Simulation summary

GGA-PBE run on Ni1 Pt1 Si1 (space group F-43m) finished: Fermi-level density of states = 0.616 states/eV per atom, mean carrier speed at the Fermi energy = 6.657 10⁵ m/s
GGA-PBE run on Al3 N1 Sb2 (space group P3m1), -1.2% isotropic strain within the (0001) plane finished: Fermi-level density of states = 0.244 states/eV per atom, ΔE vs. the undeformed cell = 2.163 meV atom⁻¹, ⟨σ∥⟩ (tension positive) = -1.078 GPa
rSCAN run on Bi2 S3 Sb1 (space group P-3m1) (remark: doubtful) finished: Fermi-level density of states = 0.500 states/eV per atom
r²SCAN run on B1 Si2 Ti6 (space group P-62m), sheared by +4.5% between the [1-100] and [0001] axes finished: Fermi-level density of states = 0.534 states/eV per atom, ΔE vs. the undeformed cell = 11.74 meV atom⁻¹, shear stress = 5.729 GPa
r²SCAN run on Pb2Si3Ge5 (space group I-4m2) finished: Fermi-level density of states = 0.023 states/eV per atom
GGA-PBE run on C1 Cr1 N2 Zr2 (space group P3m1), at 6 GPa finished: Fermi-level density of states = 0.119 states/eV per atom, spin polarization ratio near the Fermi energy = -99.74 %, largest single-site spin moment (m_max) = 2.115 μB
LAK run on AsGa2AlSb4 (space group P-4m2) finished: Fermi-level density of states = 0.099 states/eV per atom
GGA-PBE run on Ge1 Ni2 Si1 (space group P21) finished: Fermi-level density of states = 0.334 states/eV per atom
r²SCAN run on rock-salt lutetium monoselenide (space group Fm-3m) finished: Fermi-level density of states = 0.455 states/eV per atom, mean carrier speed at the Fermi energy = 9.131 10⁵ m/s
r²SCAN run on As1 P1 Rb2 V1 (space group Immm), at 4.5 GPa finished: Fermi-level density of states = 0.384 states/eV per atom, spin polarization ratio near the Fermi energy = 22.36 %, largest single-site spin moment (m_max) = 1.929 μB
GGA-PBE run on Fe1 Mn1 Ni1 Pt1 (space group Pmmm) finished: Fermi-level density of states = 1.165 states/eV per atom, mean carrier speed at the Fermi energy = 2.970 10⁵ m/s, spin polarization ratio near the Fermi energy = -51.50 %, largest single-site spin moment (m_max) = 3.370 μB
GGA-PBEsol run on TlInAsBr (space group Fmmm), -2% biaxial strain in the (100) plane finished: Fermi-level density of states = 0.285 states/eV per atom, ΔE vs. the undeformed cell = 3.303 meV atom⁻¹, ⟨σ∥⟩ (tension positive) = -0.808 GPa
r²SCAN run on Ge1 Si1 Ta1 (space group I4mm), under uniaxial strain of -2% in the [110] direction finished: Fermi-level density of states = 0.255 states/eV per atom, mean carrier speed at the Fermi energy = 8.319 10⁵ m/s, ΔE vs. the undeformed cell = 7.611 meV atom⁻¹, uniaxial tensile stress (negative in compression) = -8.107 GPa
AM05 run on Au3 Cu1 Sn4 (space group P-3m1), +1% isotropic strain within the (0001) plane finished: Fermi-level density of states = 0.337 states/eV per atom, ΔE vs. the undeformed cell = 2.098 meV atom⁻¹, ⟨σ∥⟩ (tension positive) = 1.493 GPa
vdW-DF2 run on Ge1 Ti1 (space group P4/nmm), lattice parameters set to TiCu values finished: Fermi-level density of states = 1.053 states/eV per atom, mean carrier speed at the Fermi energy = 3.569 10⁵ m/s
r2SCAN+rVV10 run on indium bismuthide (space group P4/nmm) (remark: doubtful) finished: Fermi-level density of states = 0.215 states/eV per atom, mean carrier speed at the Fermi energy = 7.446 10⁵ m/s
SCAN run on aluminum (space group P6/mmm) finished: Fermi-level density of states = 0.435 states/eV per atom, energy relative to fcc = 95.79 meV atom⁻¹
AM05 run on RuNiGe2 (space group P21), +1.5% biaxial strain in the (010) plane finished: Fermi-level density of states = 0.159 states/eV per atom
GGA-PBE run on Mo1 Re1 Te4 (space group P-6m2), at 3 GPa (remark: doubtful: the k-mesh, or the interpolation on it, may be too coarse) finished: Fermi-level density of states = 0.539 states/eV per atom
GGA-PBE run on In1 Li2 Pd1 (space group F-43m), lattice parameters set to Li2PdAl values finished: Fermi-level density of states = 0.342 states/eV per atom, mean carrier speed at the Fermi energy = 9.419 10⁵ m/s
PBEsol+SOC run on C2 Mo1 Ta1 (space group P-6m2), at 3 GPa finished: Fermi-level density of states = 0.366 states/eV per atom, mean carrier speed at the Fermi energy = 4.694 10⁵ m/s
revPBE run on body-centered cubic molybdenum finished: Fermi-level density of states = 0.608 states/eV per atom, mean carrier speed at the Fermi energy = 7.875 10⁵ m/s, Voigt–Reuss–Hill shear modulus = 120.0 GPa, Hill-averaged Young's modulus = 312.1 GPa, C11 = 460.3 GPa, C12 = 160.2 GPa [observed: shear modulus 119.64 GPa (polycrystal, 298 K), Young's modulus 324 GPa (wire), C11 463.7 GPa (bcc, 298 K), C12 176 GPa (bcc)]
r²SCAN run on MgAl7 (space group R-3m), on the lattice of GaAl7 finished: Fermi-level density of states = 0.340 states/eV per atom
r²SCAN run on ZrTaC2 (space group P4/mmm) finished: Fermi-level density of states = 0.271 states/eV per atom, mean carrier speed at the Fermi energy = 7.996 10⁵ m/s, Voigt–Reuss–Hill shear modulus = 205.8 GPa, Hill-averaged Young's modulus = 496.9 GPa, C11 = 543.8 GPa, C12 = 177.6 GPa
PBE+D3(BJ) run on Re1 S1 Se1 (space group P-3m1) finished: Fermi-level density of states = 0.621 states/eV per atom
r²SCAN run on C4 Ca1 Zr1 (space group P-1) finished: Fermi-level density of states = 0.224 states/eV per atom
PBE+D3(BJ) run on vanadium disulfide (space group P-3m1), ε_biax = +3.6% in the (0001) plane, all other strains zero finished: Fermi-level density of states = 0.978 states/eV per atom, mean carrier speed at the Fermi energy = 2.566 10⁵ m/s, ΔE vs. the undeformed cell = 26.66 meV atom⁻¹, ⟨σ∥⟩ (tension positive) = 6.812 GPa
GGA-PBE run on LaYPt4Ga4 (space group P4mm) (remark: doubtful) finished: Fermi-level density of states = 0.654 states/eV per atom
GGA-PBEsol run on Mo1 Te4 W1, atomically thin sheet, uniaxial strain εxx = -1%, x ∥ shortest lattice vector finished: Fermi-level density of states = 0.218 states/eV per atom, ΔE vs. the undeformed cell = 0.872 meV atom⁻¹, uniaxial stress (tension positive) = -0.542 N/m
RPBE run on C1 Ga2 S1 (space group R-3m) finished: Fermi-level density of states = 0.304 states/eV per atom, mean carrier speed at the Fermi energy = 6.360 10⁵ m/s
PBE+D3 run on GaAlC (space group F-43m) finished: Fermi-level density of states = 0.299 states/eV per atom, mean carrier speed at the Fermi energy = 9.810 10⁵ m/s
BLYP run on Fe1 Ir3 Sn4 (space group R3), +2.4% isotropic strain within the (0001) plane (remark: not the ground state) finished: Fermi-level density of states = 0.473 states/eV per atom, spin polarization ratio near the Fermi energy = -52.20 %, largest single-site spin moment (m_max) = 1.674 μB